According to PBEsol+DMFT, VReFe4 (F-43m) has a calculated bandgap energy of 0.00 eV.
According to MS-B86bl, the Nb-Zn-Al compound NbZn2Al (P4/mmm) has a formation energy of -0.31 eV/atom.
At the DFT-PBEsol level, the V-Cu compound V2Cu (Fmmm) shows a volume of 12.4 Å^3/atom.
At the HISS level, C5H5BrClN (Pca21) (under 1 GPa) shows a calculated bandgap energy of 4.55 eV.
According to MACE-MPA-0 (machine-learned potential), LiPbCoH6 (lithium lead cobalt hydride) (P3m1) has a formation energy of -0.07 eV/atom.
At the PBEsol+DMFT level, Zr4HfMoN6 (C2/m) shows a maximum dynamically screened moment of a d shell in the paramagnetic state of 0.246 Bohr magnetons, a largest equal-time local magnetic moment of any d shell of 1.734 Bohr magnetons and a mass enhancement m*/m of 1.108.
According to WC, vanadium dioxide (Fm-3m) has a D(E) averaged from about 0.2 eV below to about 0.2 eV above E_F of 0.682 states/eV per atom, an average v_F of 1.407 10⁵ m/s, a DOS spin polarization near E_F of 100 % and a maximum spin magnetic moment on a single atom of 1.003 Bohr magnetons.
According to PBEsol+DMFT, the Cr-Zn compound CrZn12 (Im-3) (remark: not the ground state) has a maximum dynamically screened moment of a d shell in the paramagnetic state of 2.694 Bohr magnetons and a largest equal-time local magnetic moment of any d shell of 3.118 Bohr magnetons.
According to PBEsol+DMFT, HfNbV2N4 (hafnium niobium vanadium nitride) (P4/mmm) has a maximum dynamically screened moment of a d shell in the paramagnetic state of 2.280 Bohr magnetons and a largest equal-time local magnetic moment of any d shell of 2.602 Bohr magnetons.
At the hybrid DFT (HSE06) level, NaErTe2 (sodium erbium telluride) (R-3m) shows a volume of 31.8 Å^3/atom.
At the mBEEF level, Zr3Ni4Sb2As2 (I-42m) shows a calculated direct band gap of 1.003 eV.
At the DFT (r2SCAN) level, Sr2Ti2As2OF2 (I4/mmm) shows a D(E) averaged from about 0.2 eV below to about 0.2 eV above E_F of 0.384 states/eV per atom.